Calculated properties

Compound & System & Method & Remark & NQCC C_Q for ¹⁷O [MHz] \\
\hline
amorphous InGaZnO4 & O atom (bonded to 3 In, 1 Ga and 1 Zn; 3.86 Å from the defect) at an O vacancy (charge 0; the missing O was bonded to 1 In, 1 Ga and 2 Zn; nearest metals Zn at 1.5 Å, Ga at 2.0 Å, Zn at 2.3 Å, In at 2.9 Å and Ga at 3.3 Å) & LAK on r2SCAN geometries & such values missed their lab check; a learned potential made the glass & 1.67 \\